Computed values

O vacancy near the amorphous SiO<sub>2</sub>/amorphous InGaZnO<sub>4</sub> interface (model 2), distance to interface 1 = 4.4 Å, in a-SiO<sub>2</sub>, Si coordination number 2 by hybrid DFT (HSE06) (remark: one site in one model; shallow levels aren't counted; a nearby site is lower; a lower state of another sort isn't counted) → thermodynamically stable charge state with E<sub>F</sub> at the valence band maximum of amorphous InGaZnO<sub>4</sub> 2 e, stable charge state with the Fermi level at the conduction band minimum of a-InGaZnO<sub>4</sub> 0.00 e